Simulation summary

| Crystal | Symmetry | Functional | Remark | Maximum on-site orbital magnetic moment (absolute value) [μB] |
|---|---|---|---|---|
| PrMn₂SiGe | Cmcm, No. 63 | PBEsol+SOC | - | 1.480 |
| Mn₅Fe | Cmmm, No. 65 | PBEsol+SOC | - | 0.004 |
| BaCoS₂O₈ | C2/m, No. 12 | PBEsol+SOC | doubtful: the run may have ended in a false, metastable or unconverged electronic or spin state | 0.194 |
| Fe₂CoSn₃ | Cmmm, No. 65 | PBEsol+SOC | - | 0.086 |
| BaLaFeO₄ | I4mm, No. 107 | PBEsol+SOC | - | 0.072 |